Calculations on rhombohedral CsHgIn6 intermetallic (R-3m, No. 166) with r2SCAN meta-GGA yield a magnetic moment of 0.00 μ_B/atom. Calculations on Zn2Fe3CrO8 (R-3m) with r2SCAN+U yield a magnetic moment of 0.86 μ_B/atom. With r2SCAN+U+rVV10, we obtain for LiCo8O16 (P-1) (remark: the magnetic order is undecided) a magnetic moment of 0.04 μ_B/atom. With HSE06 hybrid DFT, we obtain for tetragonal Hg2GeS4 (I-42m, No. 121) a magnetic moment of 0.00 μ_B/atom. Calculations on tetragonal CaSe2 (calcium selenide) (P4/nmm, No. 129) with r2SCAN meta-GGA yield a magnetic moment of 0.00 μ_B/atom. With OFR2, we obtain for Fe3GaC (Pm-3m) a magnetic moment of 0.00 μ_B/atom. With r2SCAN meta-GGA, we obtain for Ba2ZnTeO6 (Fm-3m) a magnetic moment of 0.00 μ_B/atom. Calculations on orthorhombic BaAg2GeS4 (I222, No. 23) with r2SCAN+rVV10 yield a magnetic moment of 0.00 μ_B/atom. Calculations on monoclinic LiTi3O6 (lithium titanium oxide) (C2/c, No. 15) with r2SCAN meta-GGA (remark: the magnetic order is undecided) yield a magnetic moment of 0.09 μ_B/atom. With r2SCAN+rVV10, we obtain for monoclinic ZrSeS (P2_1/m, No. 11) a magnetic moment of 0.00 μ_B/atom. With OFR2, we obtain for β-Co a magnetic moment of 1.69 μ_B/atom. When it is measured, the saturation moment per atom is 1.753 μB (fcc, 0 K). With r2SCAN meta-GGA, we obtain for Mn13Fe3 (Amm2) a magnetic moment of 0.36 μ_B/atom. Calculations on rhombohedral Th2SiS (R-3m, No. 166) with r2SCAN meta-GGA yield a magnetic moment of 0.00 μ_B/atom. With r2SCAN meta-GGA, we obtain for hexagonal GaTaN2 (gallium tantalum nitride) (P6_3/mmc, No. 194) a magnetic moment of 0.00 μ_B/atom. Calculations on tetragonal Sc3VO (scandium vanadium oxide) (P4/mmm, No. 123) with r2SCAN meta-GGA yield a magnetic moment of 0.00 μ_B/atom. With r2SCAN meta-GGA, we obtain for orthorhombic Pb7GeO16 (Immm, No. 71) a magnetic moment of 0.00 μ_B/atom. With r2SCAN meta-GGA, we obtain for GdNi (Cmcm) a magnetic moment of 3.72 μ_B/atom. Experimentally, it has a saturation moment per atom of 3.7 μB (bulk magnetization). Calculations on orthorhombic Sb5Se (Imm2, No. 44) with r2SCAN+rVV10 yield a magnetic moment of 0.00 μ_B/atom. Calculations on monoclinic Cd3PI3 (Pm, No. 6) with r2SCAN meta-GGA yield a magnetic moment of 0.00 μ_B/atom. Calculations on hexagonal Zr7Ir3 intermetallic (P6_3mc, No. 186) with r2SCAN meta-GGA yield a magnetic moment of 0.00 μ_B/atom. Calculations on CsYZnTe3 (Cmcm) with r2SCAN+rVV10 yield a magnetic moment of 0.00 μ_B/atom. With r2SCAN meta-GGA, we obtain for monoclinic Li4GaSbO6 (C2, No. 5) a magnetic moment of 0.00 μ_B/atom. With GGA-PBEsol, we obtain for cubic TiV2O7 (titanium vanadium oxide) (Pa-3, No. 205) a magnetic moment of 0.00 μ_B/atom. With HSE06 hybrid DFT, we obtain for monoclinic Cs3BAs2 (C2/c, No. 15) a magnetic moment of 0.00 μ_B/atom.